First-principles data

Task: estimate the evGW0@r2SCAN result for monoclinic Au2 Ba1 S2 Se2 Sn1 [C2].
Answer: calculated band gap 2.17 eV

Q: What does LDA give for neutral Cᵢ in tetragonal Ga8 Pt1 Y2 [P4/mmm] (44-site supercell, all Δμ = 0 relative to the elemental phases) (remark: doubtful: it includes the strain energy of another functional's geometry)?
A: The formation energy is 1.82 eV.

Task: estimate the PBEsol result for the rhombohedral Co1 Rh2 Ru1 (112̄0) surface [R3̄m] (film 7.9 angstroms in thickness).
Answer: surface energy 2.87 J/m2

Q: What does r²SCAN give for tetragonal Al1 Bi2 In1 [I4̄2d]?
A: The volume is 35.2 Å³/atom.

Task: estimate the PET-OMAD-S (machine-learned potential) result for orthorhombic Au1 Cu8 [Immm].
Answer: elastic Debye temperature 311.2 K

Task: estimate the HSE03 result for tetragonal Os2 Pu1 Si2 [I4/mmm].
Answer: calculated band gap 0.00 eV

Q: What does PBEsol give for the cubic C1 Hf2 Ru6 (111) surface [Fm3̄m] (film 4.6 angstroms in thickness)?
A: The surface energy is 2.82 J/m2.

Task: estimate the TM result for P_S (next to 2 Cd and 2 Mg) in triclinic Cd3 Mg3 S2 Te4 [P1] (1 out of 6).
Answer: net spin moment of the cell 1 μB and largest spin moment on one atom 0.264 μB

Task: estimate the r2SCAN+D3(BJ)+SOC result for Ti_Zr in hexagonal Hf3 In1 Zr3 [P6₃/m] (1 out of 12).
Answer: density of states within about 0.4 eV of the Fermi level 0.950 states/eV per atom

Q: What does r2SCAN-L give for Ge2N2O [Cm]?
A: The calculated widest gap near the Fermi level is 3.008 eV and the calculated gap between filled and empty levels is 3.008 eV.

Task: estimate the vdW-DF3-opt2 result for Ag_In in tetragonal In2 Ru1 [P4/mmm] (1 out of 16).
Answer: density of states within about 0.4 eV of the Fermi level 0.494 states/eV per atom

Q: What does HSE06 give for LiAgHgSnS3Te [P1]?
A: The energy of mixing from Ag2HgSnS3Te and Li2HgSnS3Te in the Cm structure is -2.640 meV/atom.

Task: estimate the r2SCAN+rVV10 result for N_O (site 2 of 2) in tetragonal Ge2 Lu1 O8 Ta1 [I4̄] (1 out of 16).
Answer: net spin moment of the cell 1 μB and largest spin moment on one atom 0.632 μB

Q: What does PBEsol give for tetragonal Cd1 Cs2 O4 Ti1 [I4̄]?
A: The median energy of the optical transitions is 7.680 eV.

Q: What does MS-PBEl give for cubic Mo4 Ni1 Rh3 Ti8 [Pm3̄m]?
A: The calculated band gap is 0.00 eV.

Task: estimate the optB88-vdW result for Rh3S8 [R-3].
Answer: density of states within about 0.4 eV of the Fermi level 0.351 states/eV per atom

Task: estimate the r²SCAN result for Pt_Ir in tetragonal Ir1 Nb1 Ta2 [P4₂/mmc] (1 out of 8).
Answer: lattice constant a 5.163 Å, lattice constant c 5.111 Å, mean distance from the doped site to its 12 nearest neighbours 2.894 Å and change in volume per atom 0.175 %

Q: What does r²SCAN give for trigonal Co1 Cu2 Ni3 [P3̄m1]?
A: The lowest optical phonon at the zone centre (negative if imaginary) is 109.1 cm⁻¹.

Q: What does HSE06 give for neutral V_Zr (site 1 of 2) in triclinic Ge1 O8 Ti1 Zr2 [P1] (36-site supercell, all Δμ = 0 relative to the elemental phases)?
A: The formation energy is 16.05 eV.

Task: estimate the PET-MAD-S 1.6 (machine-learned potential) result for the AuCu3-type UIr₃ (111) surface (film 11.6 angstroms in thickness).
Answer: surface energy 1.97 J/m2

Q: What does PBEsol give for Pb_Sb in tetragonal Sb2 Si1 Y4 [I4̄2d] (1 out of 8)?
A: The substitution energy is 1.14 eV.

Task: estimate the OFR2 result for Sn_Cu in chalcopyrite copper aluminum ditelluride (1 out of 10).
Answer: calculated widest gap near the Fermi level 1.151 eV and calculated gap between filled and empty levels 0.000 eV
As measured, undoped CuAlTe2 (I-42d) has a band gap of 2.06 eV.

Task: estimate the PET-OMAD-S (machine-learned potential) result for neutral V_Ca (11-fold site) in tetragonal Ag3 Bi8 Ca4 [P4̄m2] (30-site supercell, all Δμ = 0 relative to the elemental phases).
Answer: formation energy 2.61 eV

Task: estimate the HSE06 result for a (100) thin film of Co2 Sn1 Zr2 (approximately 11 Å thick, indexed in the unit cell of the ordered structure).
Answer: density of states within about 0.2 eV of the Fermi level 0.468 states/eV per atom